Calculated properties

According to transition-state theory on RPBE with r2SCAN+rVV10's prefactor, a Cr adatom on Cu(110) (remark: the same calculation in r2SCAN+rVV10 missed its lab check on barriers; only a scale, as the barrier is under 3 kT) has a site-to-site jump frequency per path along the easiest direction at 400 °C of 1.2e+11 s⁻¹.

At the transition-state theory on r2SCAN+rVV10 level, a single Ag adatom on W(110) under 3% of biaxial tension (remark: not checked against measurements) shows a site-to-site jump frequency per path along the easiest direction at 25 °C of 7.9e+07 s⁻¹, a site-to-site jump frequency per path along the easiest direction at 100 °C of 4.6e+08 s⁻¹, a site-to-site jump frequency per path along the easiest direction at 250 °C of 3.5e+09 s⁻¹ and a site-to-site jump frequency per path along the easiest direction at 400 °C of 1.1e+10 s⁻¹.

At the transition-state theory on PBEsol with r2SCAN+rVV10's prefactor level, a single Mn adatom on monolayer WS2 under 3% of biaxial tension (remark: the same calculation in r2SCAN+rVV10 missed its lab check on barriers; a closer site of lower spin may have been missed; functionals disagree on its spin) shows a site-to-site jump frequency per path along the easiest direction at 25 °C of 610000 s⁻¹, a site-to-site jump frequency per path along the easiest direction at 100 °C of 1.3e+07 s⁻¹, a site-to-site jump frequency per path along the easiest direction at 250 °C of 4.6e+08 s⁻¹ and a site-to-site jump frequency per path along the easiest direction at 400 °C of 3.2e+09 s⁻¹.

At the transition-state theory on RPBE with r2SCAN+rVV10's prefactor level, a Ti adatom on Os(0001) (remark: the same calculation in r2SCAN+rVV10 missed its lab check on barriers) shows a site-to-site jump frequency per path along the easiest direction at 25 °C of 740000 s⁻¹, a site-to-site jump frequency per path along the easiest direction at 100 °C of 1.6e+07 s⁻¹, a site-to-site jump frequency per path along the easiest direction at 250 °C of 5.6e+08 s⁻¹ and a site-to-site jump frequency per path along the easiest direction at 400 °C of 3.9e+09 s⁻¹.

At the transition-state theory on RPBE with r2SCAN+rVV10's prefactor level, a lone Pt adatom on W-terminated WC(0001) with nothing else adsorbed (remark: the same calculation in r2SCAN+rVV10 missed its lab check on barriers) shows a site-to-site jump frequency per path along the easiest direction at 25 °C of 140 s⁻¹, a site-to-site jump frequency per path along the easiest direction at 100 °C of 16000 s⁻¹, a site-to-site jump frequency per path along the easiest direction at 250 °C of 3.5e+06 s⁻¹ and a site-to-site jump frequency per path along the easiest direction at 400 °C of 6.9e+07 s⁻¹.